DFT results

Cd₃ZnSe₂Te₂ [Pmm2] by DFT-r2SCAN => unit-cell edge length a 4.384 Å, b 4.414 Å, c lattice constant 12.51 Å
CsTe [Pbam], Se at the Te position (SeTe), 1 out of 16 by DFT-HSE06 => unit-cell edge length a 6.279 Å, b 11.74 Å, c lattice constant 5.042 Å, mean nearest-neighbor distance dNN of the dopant site 2.592 Å, atomic volume change ΔΩ/Ω0 -0.474 %
Zn₅S₂SeTe₂ [Cm] by DFT-HSE06 => unit-cell edge length a 13.55 Å, b 4.084 Å, c lattice constant 9.975 Å, density 5.029 g/cm³, average distance from each atom to its closest neighbor 2.427 Å, lattice parameter β (conventional cell) 119.8 °
TiPd2Sb [P4/mmm] by DFT-r2SCAN => unit-cell edge length a 4.023 Å, c lattice constant 4.115 Å
Mg₂Cu [Fddd] by DFT-r2SCAN => unit-cell edge length a 5.203 Å, b 8.949 Å, c lattice constant 18.21 Å, density 3.514 g/cm³, average distance from each atom to its closest neighbor 2.659 Å, shortest interatomic contact 2.589 Å [measured: a = 9.07 Å (oF48, on the paper's own axes)]
Ga₃VO₇ [R3m], Cd at the Ga position (Cd_Ga), 1 out of 9 by DFT-r2SCAN => unit-cell edge length a 8.165 Å, c lattice constant 7.075 Å, ⟨dNN⟩ (dopant site, 5-fold coordination) 2.227 Å, atomic volume change ΔΩ/Ω0 2.383 %
LaGaGe [P3m1] by DFT-r2SCAN => unit-cell edge length a 4.230 Å, c lattice constant 4.594 Å
GaBiTe₂ [R3̄m] by DFT-r2SCAN => unit-cell edge length a 4.454 Å, c lattice constant 21.73 Å, density 7.125 g/cm³, average distance from each atom to its closest neighbor 3.132 Å, shortest interatomic contact 3.119 Å